Simulation summary

PBEsol predicts that SrAg₂SnS₃Se in P2₁ has an onset of strong absorption (10 per μm) of 1.816 eV, a reflectance at 589 nm of 30.04 %, a refractive index at 589 nm of 3.287, an extinction coefficient at 589 nm of 0.643, a refractive index at 193 nm of 1.821 and an extinction coefficient at 193 nm of 1.994.

r2SCAN+rVV10 gives PbSrAsBr in R3m an onset of strong absorption (10 per μm) of 2.296 eV, a reflectance at 589 nm of 29.79 %, a refractive index at 589 nm of 3.382, an extinction coefficient at 589 nm of 0.259, a refractive index at 193 nm of 0.905 and an extinction coefficient at 193 nm of 1.770.